clean Cu(110) surface, reaction Hf(NMe2)4 → C8H23HfN4* + H* (by C-H scission; Hf(NMe2)4 = tetrakis(dimethylamido)hafnium) at a full inhibitor layer of butanethiol (bound by BuSH → C4H9S* + ½ H2; 5.6 per nm²), 1.08 nm² cell
functional: optB88-vdW//r²SCAN+rVV10
remark: not checked against measurements; a surface atom is drawn up, over an unknown barrier; from a constrained structure, not a true saddle; the inhibitors move aside, over an unknown barrier
ΔE_TS (vs. separated reactants): 2.80 eV
activation barrier from the adsorbed state: 3.58 eV

vacant Al site at the Y-terminated (100) surface of C15-phase Al2Y, ideal cut, lowest-energy termination
functional: DFT-PBEsol
remark: not checked against measurements; its lowest form is Y vacancy plus Y on Al's site; this ideal face wouldn't be stable in equilibrium
effective formation energy for the stoichiometric composition of the bulk at 300 °C, relative to that bulk: 0.41 eV

hexagonal nickel antimonide
functional: RPBE + Boltzmann transport
remark: the same calculation in r2SCAN missed its lab check
electron mean free path λ along a at 295 K, from the ρλ product and the phonon-limited resistivity: 9.44 nm
EMFP at 295 K, ∥ c (ρλ product / phonon-limited resistivity): 7.95 nm
λ_e along a (current-weighted, T = 295 K): 10.1 nm
current-weighted electron mean free path along the c axis at 295 K: 9.75 nm

gas-phase reaction [ZnMe(vinyl)]2 → 2 ZnMe(vinyl)
functional: ωB97M(2)//PBE0-D3(BJ)
remark: not checked against measurements; the dimer is a loose pair
Δ_dissH(298 K): 32.0 kJ mol⁻¹

CH3I(ads) → CH3(ads) + I(ads) on the Mo(321) surface
functional: optB88-vdW//rev-vdW-DF2
remark: not checked against measurements
surface reaction energy ΔE, each adsorbate in its own cell: -2.34 eV

aqueous conversion of [Cu(S2O3)(H2O)3] (square pyramidal, doublet, ligand bound by 1 S and 1 sulfuryl O) to [Cu(S2O3)(H2O)5] (octahedral, doublet, ligand bound by 1 S), balanced by liquid water; ligand, in any protonation state: thiosulfate
functional: ωB97M-V/SMD//B3LYP-D4 with 12 explicit outer waters and a learned potential's vibrations
remark: not checked against measurements; unsure by about 10 kJ/mol
standard Gibbs energy difference (products − reactants) at 25 °C: 21.0 kJ mol⁻¹

the reaction C2H5* → CH3CH* + H* on Mo/N-terminated β-Mo2N(001)
functional: optB88-vdW//rev-vdW-DF2
remark: not checked against measurements
surface reaction energy ΔE, each adsorbate in its own cell: 0.04 eV

rutile TiO2, (111) film strained 25% of the way to the lattice of SnO2, space group C2, the ideal rutile cell's axes a ≤ b
functional: PBEsol on r²SCAN+rVV10 geometries
remark: not checked against measurements; its symmetry isn't settled
⟨Z*_aa⟩ of Ti: 6.10 e
mean Born charge of titanium in the b direction: 6.10 e
site-averaged BEC of Ti along c: 7.62 e
⟨Z*_aa⟩ of O: -3.05 e
mean Born charge of oxygen in the b direction: -3.05 e
site-averaged BEC of O along c: -3.81 e

gas-phase dissociative ionization e⁻ + BMe2(OAc) → BMe2 + OAc⁺ (rearranged) + 2 e⁻
functional: B2GP-PLYP-D3(BJ)//ωB97X-D3(BJ)
remark: not checked against measurements
0 K thermochemical limit for the reaction: 13.23 eV

low-density a-InGaZnO4 (ρ = 4.75 g/cm³), O atom (bonded to 2 Ga and 1 Zn; 2.86 Å from the defect) at an O vacancy (charge 0; the missing O was bonded to 2 Ga and 1 Zn; nearest metals Zn at 1.3 Å, Ga at 1.6 Å, Ga at 1.7 Å, Ga at 3.5 Å and In at 3.8 Å)
functional: LAK on r²SCAN geometries
remark: such values missed their lab check; a learned potential made the glass
electric quadrupole coupling constant C_Q of the O-17 nucleus: 4.97 MHz

gas-phase bond fission of GaF3(CO) yielding GaF2(CO) + F
functional: r²SCAN-D4//ωB97X-D3(BJ)
remark: not checked against measurements
bond dissociation energy at 0 K: 5.35 eV

F-covered Si(100) at 6.8 F atoms/nm², starting from the clean p(2×2) buckled-dimer surface, removal of one surface atom as SiF2(g), 1.18 nm² cell
functional: RPBE//r²SCAN+rVV10
remark: not checked against measurements; an upper bound
removal energy at the easiest site found, with any ligands taken from the surface: 3.71 eV

reaction CH3O* → CH3* + O* on NiSi2(111)
functional: non-spin-polarized r²SCAN+rVV10//rev-vdW-DF2 in VASP
remark: the same calculation in rev-vdW-DF2 missed its lab check; these minima needn't be the lowest
E_a,fwd (from the adjacent pre-TS minimum): 2.489 eV
reverse activation barrier from the local minimum immediately after the transition state: 2.277 eV

gas-phase dissociative electron attachment e⁻ + MoCl(NCMe)2 → Mo(NCMe)2⁻ + Cl, NCMe: acetonitrile
functional: B2GP-PLYP-D3(BJ)//ωB97X-D3(BJ)
remark: not checked against measurements
0 K thermochemical limit for the reaction: 4.01 eV

an adlayer of atomic H on Hf/N-terminated HfN(100), 1.03 nm² cell
functional: rev-vdW-DF2
remark: not checked against measurements; the program warned about an electronic state
average formation energy per adsorbate at a coverage of 1.0 nm⁻², relative to gas-phase H2: -0.36 eV
average formation energy per adsorbate at a coverage of 3.9 nm⁻², relative to gas-phase H2: -0.27 eV
average formation energy per adsorbate at a coverage of 9.7 nm⁻², relative to gas-phase H2: -0.24 eV
average formation energy per adsorbate at a coverage of 11.7 nm⁻², relative to gas-phase H2: -0.24 eV
average formation energy per adsorbate at a coverage of 13.6 nm⁻², relative to gas-phase H2: -0.24 eV
average formation energy per adsorbate at a coverage of 15.6 nm⁻², relative to gas-phase H2: -0.24 eV

single Li atom on free-standing monolayer 1H-WSe2 with a V_WSe3 vacancy complex (one W and three neighbouring Se, cut from the upper face)
functional: HSE06+rVV10 on r²SCAN+rVV10 geometries
remark: the same calculation in r2SCAN+rVV10 missed its lab check
adsorption energy at the most stable site, relative to the isolated atom (positive = bound): 2.69 eV
transition-state energy for penetration relative to the free atom: -2.41 eV
energy at the most stable site relative to an adatom on the pristine sheet: -1.51 eV
ΔE_TS for passing through the sheet (ref. adatom on pristine sheet): -1.23 eV

germanium-doped tetragonal-phase Hf0.5Zr0.5O2 (P42/nmc), doping level 6.25% of cation sites, clamped to the polar phase's (111) plane at -2% biaxial strain, in its own lowest orientation, one quasi-random Hf15Zr15Ge2O64 cell
functional: r²SCAN+rVV10
remark: the tetragonal cell is distorted, and is tetragonal only on average
effective coordination number around O: 3.1
average bond length of O: 2.095 Å

reaction Rh(MeCp)(chd)* → Rh(chd)* + (MeCp)* on Rh(111), chd: 1,3-cyclohexadiene
functional: harmonic transition-state theory on optB88-vdW//rev-vdW-DF2
remark: the same calculation in rev-vdW-DF2 missed its lab check on barriers; the path may rise further; only an estimate, as no saddle converged
log10(k_f/s⁻¹) at 200 °C: 8.5
log10(k_f/s⁻¹) at 300 °C: 9.1
log10(k_f/s⁻¹) at 400 °C: 9.6
log10 of the site-normalized backward rate constant in s⁻¹ at unit coverages, 300 °C: -8.8
log10 of the reactive uptake coefficient per gas-surface collision at T = 300 °C: 0.0

aqueous conversion of [Pb(H3SiO4)(H2O)3]⁺ (seesaw, singlet, ligand bound by 1 O, protonated at O ×3) to [Pb(H3SiO4)(H2O)4]⁺ (square pyramidal, singlet, ligand bound by 1 O, protonated at O ×3), balanced by liquid water; ligand, in any protonation state: silicate
functional: ωB97M-V/SMD//B3LYP-D4 with 12 explicit outer waters and a learned potential's vibrations
remark: not checked against measurements; unsure by about 10 kJ/mol
standard Gibbs energy difference (products − reactants) at 25 °C: 4.0 kJ mol⁻¹

Ru (ruthenium metal) (space group P63/mmc, hexagonal), suspended (10-10)-oriented film, 1.17 nm in thickness,, 10 atomic layers, both faces Ru-terminated and cut 0.78 Å above the next layer, with 8.7 N atoms/nm² adsorbed in an ordered layer on the top face
functional: DFT-r2SCAN
remark: magnetic here, unlike the bulk, perhaps spuriously
optimized spacing between layers 1 and 2, counted from the top surface: 0.749 Å
optimized spacing between layers 2 and 3, counted from the top surface: 1.601 Å
optimized spacing between layers 3 and 4, counted from the top surface: 0.743 Å

clean InP (110) facet, reaction Al (adatom) + In (top layer) → Al (top layer) + In (adatom) (an adatom's exchange into the top layer), 1.47 nm² cell
functional: RPBE//r²SCAN+rVV10
remark: not checked against measurements
activation energy barrier (E_a): 0.78 eV
backward barrier from an intermediate: 1.70 eV

TiN(111) with a complete O monolayer at the would-be N positions and 1/3 ML of H bound to O, F atom (bonded to Mo, and to Ti of the surface; accepting an H bond from O; one of 3 alike) of intact adsorbed MoF6, coverage 1.08 per nm²
functional: r²SCAN ΔSCF on r²SCAN+rVV10 geometries
remark: its lab check passed, but had no case like this; an idealized termination; may be in another magnetic state; a bond of the surface opens
E_B(F 1s) (E_F = 0, calibrated to one experimental line): 684.46 eV

neutral Ar atom interacting with a neutral W atom in vacuum, lowest electronic state found, relative to the separate atoms
functional: scalar-relativistic LDA
remark: not checked against measurements; lacks spin-orbit coupling, which matters here
interatomic potential at 1 Å: 138.5 eV
interatomic potential at 1.1 Å: 89.36 eV
interatomic potential at 1.2 Å: 58.80 eV
interatomic potential at 1.3 Å: 38.99 eV
interatomic potential at 1.4 Å: 25.57 eV
interatomic potential at 1.5 Å: 16.64 eV

amorphous In-Ga-Zn oxide (In:Ga:Zn = 1:1:2), In atom (neighbours O at 2.05, 2.12, 2.16, 2.24, 2.25 and 2.33 Å; nearest metal Zn at 3.01 Å; 4.72 Å from the defect) at an O vacancy holding two H (charge +1; as H2; the missing O was bonded to 2 In and 2 Zn; nearest metals In at 2.1 Å, Zn at 2.3 Å, In at 2.6 Å, Zn at 3.0 Å and Ga at 3.4 Å)
functional: DFT-r2SCAN
remark: not checked against measurements; a learned potential made the glass; it may ionize in a larger cell; this method's Ga and In couplings were 30 to 70% too small in two measured radicals; the isotropic part lacks core polarization; this form is never the stable one in HSE06
¹¹⁵In hyperfine tensor average (A_xx + A_yy + A_zz)/3: 188 MHz
¹¹⁵In A-tensor principal value (smallest by absolute value): 185 MHz
¹¹⁵In hyperfine coupling tensor principal component (intermediate in magnitude): 186 MHz
largest-magnitude principal value of the ¹¹⁵In hyperfine tensor: 193 MHz